Calculated properties

formula & symmetry & system & theory & remark & electron affinity [eV] \\
\hline
Ba4 O10 Sn3 (001) & Cmce & terminated by half a plane of O over O, from the bulk band edges & r2SCAN & - & 2.74 \\
luzonite-type InGa$_3$P$_4$ (210) & - & terminated by P over 2 Ga, from the bulk band edges & r2SCAN & - & 3.59 \\
C40 MoSi$_2$ (0001) & - & terminated by MoSi$_2$ over MoSi$_2$, from the bulk band edges & r2SCAN & - & 3.69 \\
Li2Cu2TeO6 & C2/m & (001) surface, ending in half a plane of Li over 2 O, pattern: 1 of 2 that end so, from the bulk band edges & r2SCAN & - & 2.71 \\
Bi1 O6 Sc1 Te1 (10$\bar{1}$2) & P$\bar{3}$1c & terminated by O over O and O, from the bulk band edges & HSE06 & - & 3.79 \\
Ag2 Ba1 O2 (001) & I4$_1$/amd & terminated by half a plane of Ag over O, from the bulk band edges & HSE06 & - & 1.59 \\
As7 Ga8 P1 (100) & F$\bar{4}$3m & terminated by half a plane of Ga over 4 As, from the bulk band edges & r2SCAN & - & 3.69 \\
ZrS2 & R-3m & (0001) surface, ending in S over Zr, S and S, from the bulk band edges & r²SCAN+rVV10 & - & 5.46 \\
rhombohedral B$_4$C (0001) & - & terminated by 3 B over C, from the bulk band edges & HSE06 & - & 3.36 \\
B2 F10 H1 Pr1 (10$\bar{1}$) & P2$_1$/m & terminated by F (out of 4 F) over F (out of F$_2$B), H, FB (out of F$_2$B), 3 F (out of 4 F) and FB, from the bulk band edges & r2SCAN & 4f levels left out & 2.53 \\
Ga8BiAs7 & F-43m & (100) surface, ending in half a plane of Ga over BiAs3, 4 Ga and 4 As, from the bulk band edges & r2SCAN & - & 3.95 \\
Gd1 La7 O12 (011) & I2$_1$2$_1$2$_1$ & terminated by LaO$_2$ over O, 2 La, O, LaO$_2$ and La$_4$O$_6$, from the bulk band edges & r2SCAN & - & 0.54 \\
CrTi2O5 & P-1 & (010) surface, ending in Cr2O2 over O, from the bulk band edges & r²SCAN+U & - & 3.12 \\
Al4 Ba1 S7 (100) & Pmn2$_1$ & terminated by half a plane of BaS over AlS$_2$, from the bulk band edges & r2SCAN & - & 2.16 \\
O9 Y1 Zr4 (001) & P1 & terminated by O over Zr and O, from the bulk band edges & HSE06 & - & 1.84 \\
Co1 Na3 O3 (11$\bar{2}$) & P$\bar{1}$ & terminated by Na over O, from the bulk band edges & HSE06 & - & 1.16 \\
Au1 Rh1 S2 (01$\bar{1}$2) & R$\bar{3}$m & terminated by S over AuRh, from the bulk band edges & HSE06 & - & 4.62 \\
Bi4 O7 (110) & P$\bar{1}$ & terminated by Bi over O, from the bulk band edges & r2SCAN & - & 3.41 \\
F6 Li3 Ti1 (010) & C2/c & terminated by 3 Li over Li$_6$F$_{12}$, from the bulk band edges & HSE06 & - & 1.74 \\
H2 O2 Sr1 (100) & Pnma & terminated by H over H and O, from the bulk band edges & HSE06 & - & 0.06 \\
Bi1 O3 Y3 (001) & C2/m & terminated by Y over O, from the bulk band edges & HSE06 & - & 1.44 \\
Ba1 Bi1 La1 O6 Sr1 (1$\bar{1}$2) & P$\bar{1}$ & terminated by O over 2 O and O, from the bulk band edges & r2SCAN & - & 3.16 \\
Mo1 O6 Sr3 (010) & P2$_1$/c & terminated by O over O and SrO, from the bulk band edges & HSE06 & - & 3.03 \\
As4 Sr5 (110) & Cmce & terminated by half a plane of Sr over Sr and As, from the bulk band edges & HSE06 & - & 1.98 \\
xilingolite (Pb$_3$Bi$_2$S$_6$) & - & (010)-oriented surface, terminated by Pb$_3$Bi$_2$S$_6$ over Pb$_3$Bi$_2$S$_6$, from the bulk band edges & r²SCAN+rVV10 & - & 4.19 \\
MgIn2F4 & C2/c & (110) surface, ending in In over F, from the bulk band edges & r2SCAN & - & 2.66 \\
beta-TeO$_3$ (01$\bar{1}$2) & - & terminated by half a plane of O over O and Te, from the bulk band edges & HSE06 & - & 8.28 \\
Li7Nb8O24 & P1 & (001) surface, ending in O over O, O and 2 Nb, from the bulk band edges & HSE06 & - & 5.86 \\
Al2 O9 Se3 (10$\bar{1}$1) & P6$_3$/m & terminated by half a plane of O over Se, from the bulk band edges & r2SCAN & - & 2.12 \\
Ni2 O7 P2 (110) & C2/m & terminated by 2 O over Ni, from the bulk band edges & r²SCAN+U & - & 3.75 \\
LaSc3(BO3)4 & C2/c & (10-2) surface, ending in half a plane of B4O12 over LaSc3, from the bulk band edges & r2SCAN & - & 2.60 \\
FeIn(AsO4)2 & I-4m2 & (101) surface, ending in Fe over 2 O, from the bulk band edges & HSE06 & - & 4.92 \\